Calculated properties

| formula | case | method | remark | ionisation potential from the bulk valence band maximum averaged over the two faces [eV] |
|---|---|---|---|---|
| slab model of the orthorhombic Pbcn Hf0.5Zr0.5O2 (100) surface (free-standing, 6 cation layers) | Miller indices referred to a 4.9 × 5.7 × 5.2 Å cell, alternating Hf and Zr planes, 1 O each replaced by 2 F per surface per 30 Å² cell | HSE06 on r2SCAN+rVV10 geometries | this method missed its lab check; the k-mesh can miss a band edge | 9.48 |